Computed values

Compound  Symmetry  System  Theory  Remark  Result  experiment
Pb3SnTi2O9  No. 123  under an applied pressure of 1.5 GPa  GGA-PBEsol  doubtful  direction-averaged hole mass mh (harmonic mean) 0.461 m0  -
In2MnZnF6  No. 225  -  PBEsol+U  -  direction-averaged hole mass mh (harmonic mean) 1.564 m0; VRH shear modulus G 23.14 GPa; E_Hill 63.16 GPa; elastic stiffness c11 122.1 GPa; elastic stiffness c12 55.78 GPa; elastic stiffness c44 18.11 GPa  -
α-SnSe  Pnma  +6.75% shear strain between [100] and [001]  rev-vdW-DF2  -  direction-averaged hole mass mh (harmonic mean) 0.253 m0; strain energy Es 5.424 meV/atom; shear stress 0.920 GPa  unstrained SnSe (orthorhombic, distorted NaCl, Pnma): hole mass 0.15 m_e
NOClF4  No. 108  under an applied pressure of 1 GPa  PBEsol+D3  -  direction-averaged hole mass mh (harmonic mean) 5.570 m0  -
KCdCO3H  No. 187  -  GGA-PBEsol  doubtful  direction-averaged hole mass mh (harmonic mean) 4.109 m0  -
GaAlP2  No. 156  biaxially strained by -2% in the (0001) plane  GLLB-SC  -  direction-averaged hole mass mh (harmonic mean) 0.367 m0  -
CoRh3Sb4S4  R3  -  TASK  -  direction-averaged hole mass mh (harmonic mean) 0.433 m0  -
TiWO5  No. 26  uniaxial strain ∥ [100]: +0.75%  GGA-PBEsol  doubtful  direction-averaged hole mass mh (harmonic mean) 4.350 m0  -
Mg3Cd4Se7  R3m  -  r2SCAN+SOC  -  direction-averaged hole mass mh (harmonic mean) 0.363 m0  -
InAl4Sb4As  No. 82  -  GGA-PBEsol  -  direction-averaged hole mass mh (harmonic mean) 0.168 m0; VRH shear modulus G 28.62 GPa; E_Hill 73.08 GPa; elastic stiffness c11 86.81 GPa; elastic stiffness c12 35.26 GPa  -
KLiSn4Cl10  No. 97  -  revTPSS  doubtful  direction-averaged hole mass mh (harmonic mean) 1.252 m0  -
Sr2Hf2ZrO8  No. 12  lattice parameters set to Ba2Hf2ZrO8 values  GGA-PBEsol  -  direction-averaged hole mass mh (harmonic mean) 2.840 m0  -
MgZnS2  No. 26  -  GGA-PBEsol  -  direction-averaged hole mass mh (harmonic mean) 0.553 m0  -
Ga2AlSb2P  Imm2  -  GGA-PBEsol  -  direction-averaged hole mass mh (harmonic mean) 0.126 m0; VRH shear modulus G 35.59 GPa; E_Hill 89.55 GPa; Poisson's ratio (Hill) 0.258; Vickers hardness HV from an empirical formula 5.374 GPa  -
BP  P63/mmc  -0.75% biaxial strain in the (0001) plane  HLE17  -  direction-averaged hole mass mh (harmonic mean) 0.507 m0  -
Cs2CdS2  No. 72  -  r²SCAN  doubtful  direction-averaged hole mass mh (harmonic mean) 2.001 m0  -